First-principles data

MACE-MPA-0 (machine-learned potential) predicts that monoclinic Cd₂InAl₃O₈ in Cm (+4.5% biaxial strain in the (001) plane, other dimensions held) has an elastic strain energy of 47.30 meV atom⁻¹ and a mean in-plane stress σ∥ (positive = tensile) of 12.86 GPa.
rVV10 gives Sn2BiTaO6 in Pmm2 a mean atomic volume of 17 Å^3/atom.
DFT (PBEsol) predicts that orthorhombic Hf₂Ti₅N₇ in Immm (-3.6% biaxial strain in the (001) plane) has a unit cell dimension a of 2.932 Å, a cell parameter along the b axis of 4.157 Å, a unit cell dimension c of 21.80 Å, a ρ_calc of 8.681 g/cm3, an average nearest-neighbor distance ⟨dNN⟩ of 2.079 Å and a shortest bond length from Hf to its first coordination sphere of 2.079 Å.
PET-OMat-S+D3(BJ) (machine-learned potential) predicts that cubic calcium hydride in Fm3̄m (at 1.5 GPa) has a lowest q = 0 optical phonon frequency ν_opt (minus sign if imaginary) of 751.6 cm⁻¹.
r2SCAN meta-GGA predicts that Co4C2AsCl in P-6m2 (at 2 GPa) has a unit cell dimension a of 3.002 Å, a unit cell dimension c of 10.93 Å, a ρ_calc of 7.205 g/cm3, an average nearest-neighbor distance ⟨dNN⟩ of 2.086 Å, a shortest bond length from C to its first coordination sphere of 1.906 Å and a maximum distance from C to its first-shell neighbors of 2.009 Å.
DFT (PBEsol) predicts that InAl2Sb3 in P3m1 has a bulk elastic modulus of 50 GPa.
DFT (PBEsol) predicts that rhombohedral Eu₂SrP₂O₈ in R3̄m has a max. atomic spin moment ms of 6.677 μ_B.
DFT (PBEsol) predicts that orthorhombic HfZr₂NbO₈ in C222 has an E_f of -3.3 eV atom⁻¹.